Calculated properties

Q: What does PBEsol+D3(BJ) give for AlGa2As3 (Cm)?
A: The computed bandgap is 1.0 eV.

Task: estimate the DFT (PBEsol) result for a neutral Ga-on-Li antisite (next to 8 Ga and 6 Li) in Li3Ga2 (R-3m) (35-atom cell).
Answer: DOS within ~0.4 eV of EF 0.208 states/eV per atom

Task: estimate the DFT (PBEsol) result for Sc2InGaN4 (P21/m).
Answer: unit-cell parameter a 5.449 angstrom, lattice parameter b 3.153 angstrom, unit-cell parameter c 10.46 angstrom, volumetric mass density 6.183 g/cc, ⟨dNN⟩ 2.194 angstrom and cell angle beta (conventional cell) 98.95 °

Task: estimate the r2SCAN meta-GGA result for a (10-10)-oriented slab of MgO (~12 Å thick, outermost Mg replaced by Zn).
Answer: E_vac − E_CBM 3.2 eV

Task: estimate the DFT (PBEsol) result for Mn2NiSi (I-4m2) (remark: doubtful).
Answer: net magnetization 0.1 Bohr magnetons per atom

Q: What does GFN1-xTB (tight binding) give for Al8As7Sb (C2)?
A: The isotropic shear modulus μ (Hill approximation) is 26.42 GPa, the isotropic Young's modulus in the Voigt–Reuss–Hill (VRH) scheme is 70.13 GPa, the ν_VRH is 0.327 and the Vickers hardness (empirical model) is 3.990 GPa.

Task: estimate the RPBE result for the CdHgSTe(11-20) surface (P3m1) (slab thickness = 4.4 Å).
Answer: E_vac − E_VBM 5.4 eV

Q: What does DFT (PBE) give for the PdAg3(100) surface (Pnnm) (slab thickness = 10.0 Å)?
A: The surface energy is 0.9 J/m².